DFT results

vitreous TiO2, reaction Ti-O + HF → Ti-F + H-O of one molecule with one Ti-O bond, mean over 3 typical bonds / rev-vdW-DF2 on r2SCAN+rVV10 geometries (remark: the same calculation in r2SCAN+rVV10 missed its lab check on reaction energies; a learned potential made the glass; the search is unsure in glasses with a metal; many such bonds gave no path; at some sites the attacked bond doesn't fully break) / energy of reaction from the separated gas molecule and glass, negative when energetically favored 0.21 eV
surface reaction cyclo[CH(SiCl2)CHCHCHCH](ads) → Cp(ads) + SiCl2(ads) on Si-terminated PtSi(011) in the b < a < c setting / rev-vdW-DF2 (remark: not checked against measurements) / reaction energy at infinite separation of the adsorbed species 0.64 eV
elementary step CHCHCCHO* + * → CHCHCCO* + H* on Cu(111) / optB88-vdW//rev-vdW-DF2 (remark: not checked against measurements) / reaction energy at infinite separation of the adsorbed species 0.40 eV
bare GaN(000-1)-2×2 surface with Ga adatoms, reaction HCl(g) → Cl* + H* (dissociative adsorption; Cl goes to the Ga adatom and H to the N rest atom) at an adatom and the nearest rest atom (bare Ga and bare N), 1.05 nm² cell / r2SCAN+rVV10 (remark: not checked against measurements) / reaction energy relative to the separated reactants -3.92 eV
the reaction acac* → CH3CCHC(CH3)O* + O* on Al/Rh-terminated RhAl(110), acac: acetylacetonate / optB88-vdW//rev-vdW-DF2 (remark: not checked against measurements) / reaction energy at infinite separation of the adsorbed species -0.17 eV
surface reaction SiH2Cl2_ads → SiH2Cl_ads + Cl_ads on Ti5Si3(0001), Si/Ti termination / rev-vdW-DF2 (remark: not checked against measurements; the program warned about an electronic state) / reaction energy at infinite separation of the adsorbed species -1.69 eV
CH2CO* + O* -> CHCO* + OH* on Rh (111) / rev-vdW-DF2 (remark: not checked against measurements) / reaction energy at infinite separation of the adsorbed species 0.12 eV
amorphous SiO2 with 4.1 OH per nm², carrying the product of O-H* + Mo(cht)(CO)3 → O-Mo(CO)3(cht·H)*, reaction Mo(CO)3(cht·H)* + H2 → Mo(CO)2(cht·H)(H2)* + CO, 1.45 nm² cell / optB88-vdW//r2SCAN+rVV10 (remark: not checked against measurements; one patch of a glass that a learned potential made; the slab has a lower form) / overall energy change of reaction from isolated reactants to isolated products 1.11 eV
CH3C(CH2)(CH3)N_ads → CH3C(CH2)CH3_ads + N_ads on aluminum-terminated Al3Ta(110) / r2SCAN+rVV10//rev-vdW-DF2 (remark: not checked against measurements) / reaction energy at infinite separation of the adsorbed species 0.37 eV
the reaction SiCl2OC(CH3)(CHC(CH3)(O))* → SiClOC(CH3)(CHC(CH3)(O))* + Cl* on Si-terminated NiSi2(111) / RPBE//rev-vdW-DF2 (remark: not checked against measurements) / reaction energy at infinite separation of the adsorbed species -0.04 eV
elementary step CHCHCHCHCC* + * → CCHCHCHCC* + H* on Mo(111) / optB88-vdW//rev-vdW-DF2 (remark: not checked against measurements) / reaction energy at infinite separation of the adsorbed species -0.57 eV
the reaction Ru(dmpd)* → Ru* + dmpd* on Ru(10-15), dmpd: 2,4-dimethylpentadienyl / rev-vdW-DF2 (remark: this method puts whole depositions too far uphill) / reaction energy at infinite separation of the adsorbed species -0.26 eV
SiH transfer from adsorbed cyclo[CH(SiH)CHCHCHCH] to the Si-terminated C49-TiSi2(021) surface (axes a < c < b) to leave adsorbed Cp / rev-vdW-DF2 (remark: not checked against measurements) / reaction energy at infinite separation of the adsorbed species 0.02 eV
H-covered 4H-SiC(000-1), reaction H* + H* → H2(g) (recombinative desorption) at two neighbouring top atoms (C-H and C-H), 0.98 nm² cell / r2SCAN+rVV10 (remark: not checked against measurements; its electronic state is in doubt) / ΔE_rxn (adsorbed products, before desorption) 4.08 eV / desorption energy of the gas-phase product 0.06 eV
CH3N(CH2)CHC(CH2)O* → CH3NCHC(CH2)O* + CH2* on Ni-terminated δ-Ni2Si(100) (b < a < c) / r2SCAN+rVV10//rev-vdW-DF2 (remark: not checked against measurements) / reaction energy at infinite separation of the adsorbed species -0.27 eV
reaction Ta(N(CH3)2)5* + H* → Ta(N(CH3)2)4* + HN(CH3)2* on Si-terminated TaSi2(10-12) / optB88-vdW//rev-vdW-DF2 (remark: this method puts whole depositions too far uphill) / reaction energy at infinite separation of the adsorbed species -1.39 eV
reaction Zr(N(CH3)2)(Cp)* → Zr(Cp)* + N(CH3)2* on Si-terminated ZrSi2(021) (axes c < a < b) / optB88-vdW//rev-vdW-DF2 (remark: this method puts whole depositions too far uphill) / reaction energy at infinite separation of the adsorbed species -0.68 eV
vitreous Zr2Al2O7, reaction Zr-O + HF → Zr-F + H-O of one molecule with one Zr-O bond, at one 2.28 Å bond picked as typical, with the attacked Zr bonded to 8 O, and the leaving O to 2 Al and 2 Zr at angles of 99°, 102° and 135° to the bond / r2SCAN+rVV10 (remark: this method missed its lab check on reaction energies; a learned potential made the glass; other bonds change too; the search is unsure in glasses with a metal; the molecule falls apart with no barrier; the attacked bond doesn't fully break) / energy of reaction from the separated gas molecule and glass, negative when energetically favored 0.39 eV
pristine Co(0001), reaction MoF6 → MoF5* + F*, 0.84 nm² cell / rev-vdW-DF2//r2SCAN+rVV10 (remark: not checked against measurements; other bonds change too) / reaction energy with the products still adsorbed and the surface annealed, referenced to the separated reactants -1.43 eV
H atom transfer from adsorbed CH3CH2CH2 to the Al-terminated θ-CuAl2(001) surface, leaving CH3CH2CH* / r2SCAN+rVV10//rev-vdW-DF2 (remark: not checked against measurements) / reaction energy at infinite separation of the adsorbed species -0.09 eV
reaction Al(N(CH3)2)2(Cp)* → Al(N(CH3)2)2* + (Cp)* on Al-terminated Al3Ti(110) / r2SCAN+rVV10//rev-vdW-DF2 (remark: this method puts whole depositions too far uphill) / reaction energy at infinite separation of the adsorbed species -0.18 eV
surface reaction CH3NH_ads → CH2NH_ads + H_ads on NiSi(111), Ni/Si termination / optB88-vdW//rev-vdW-DF2 (remark: not checked against measurements) / reaction energy at infinite separation of the adsorbed species -0.40 eV
the reaction Mo(NH3)(CO)2* → Mo(CO)2* + NH3* on Mo/N-terminated β-Mo2N(001) / RPBE//rev-vdW-DF2 (remark: this method puts whole depositions too far uphill; the surface itself rearranges; the program warned about an electronic state) / reaction energy at infinite separation of the adsorbed species 0.06 eV
otherwise H-passivated Ge(001)-2×1 surface with Si as the topmost atomic layer, reaction Cl* + H* → HCl(g) (recombinative desorption; both atoms leave one Si atom) with both atoms from the first of two neighbouring top atoms that aren't dimerised (SiH-Cl and SiH-H), 2.56 nm² cell / HSE06-D3(BJ)//r2SCAN+rVV10 (remark: not checked against measurements) / energy change of reaction, final state = separated products 2.52 eV / ΔE_rxn (adsorbed products, before desorption) 2.22 eV / desorption energy of the gas-phase product 0.30 eV
amorphous hydrogenated silicon carbonitride (a-SiCN:H) containing 39 at.% hydrogen (Si36N22C28H54 model), reaction Si-N + CH3OH → Si-OCH3 + H-N of one molecule with one Si-N bond, at one 1.77 Å bond picked as typical, with the attacked Si bonded to 1 N and 3 C, and the leaving N to 3 Si at angles of 113° and 119° to the bond / r2SCAN+rVV10 (remark: this method missed its lab check on reaction energies; the glass is a bond-switching model) / energy of reaction from the separated gas molecule and glass, negative when energetically favored 0.44 eV
the reaction CH2CH* → CH2C* + H* on Ni(111) / r2SCAN+rVV10//rev-vdW-DF2 (remark: not checked against measurements) / reaction energy at infinite separation of the adsorbed species -0.26 eV
bare TiN(100), reaction Ru(dmbd)(CO)3 → Ru(dmbd)(CO)2* + CO* (Ru(dmbd)(CO)3 = tricarbonyl(2,3-dimethylbutadiene)ruthenium) at a full inhibitor layer of ethanol (bound by EtOH → C2H5O* + ½ H2; 6.7 per nm²), 1.78 nm² cell / r2SCAN+rVV10 (remark: not checked against measurements) / adsorbed-product state energy with respect to the isolated reactants 0.84 eV
IrF* + H* → Ir* + HF* on Ir(211) / optB88-vdW//rev-vdW-DF2 (remark: this method puts whole depositions too far uphill) / reaction energy at infinite separation of the adsorbed species 1.23 eV
cyclo[CH(O)CH2CH2CHCHCH]* + * → cyclo[CCHCH(O)CH2CH2CH]* + H* over W(110) / r2SCAN+rVV10//rev-vdW-DF2 (remark: not checked against measurements) / reaction energy at infinite separation of the adsorbed species -0.69 eV
Cu2O(100) with 5.6 bridging OH per nm² (a model of copper's native oxide), reaction [C2H3O2]* + Ru(tmm)(CO)3 → [C2H3O2]Ru(tmm)(CO)2* + CO (Ru(tmm)(CO)3 = tricarbonyl(trimethylenemethane)ruthenium) at a full inhibitor layer of acetic acid (bound by AcOH + OH* → C2H3O2* + H2O; 5.6 per nm²), less one molecule per cell,, 1.43 nm² cell / HSE06-D3(BJ)//r2SCAN+rVV10 (remark: not checked against measurements) / adsorbed-product state energy with respect to the isolated reactants 0.90 eV / overall energy change of reaction from isolated reactants to isolated products 1.01 eV
Si(100)-(2×1), with one H on each dimer atom, etch step (*Ge)2(*SiH)SiH + H(g) → (*Ge)(*SiH)SiH2 + *Ge• (H• breaking the Si-Ge back bond, from the Si side; Ge in place of two of the site's Si neighbours), 1.18 nm² cell / HSE06-D3(BJ)//r2SCAN+rVV10 with a CCSD(T) cluster correction (remark: not checked against measurements) / reaction energy from the separated reactants to the product -1.07 eV
bare Ge(001)-2×1 surface, reaction 2 As (top layer) → As2(g) + a dimer vacancy (desorption of a group V dimer) at the two atoms of one dimer (bare As and bare As), 2.56 nm² cell / r2SCAN+rVV10 (remark: not checked against measurements) / energy change of reaction, final state = separated products 4.69 eV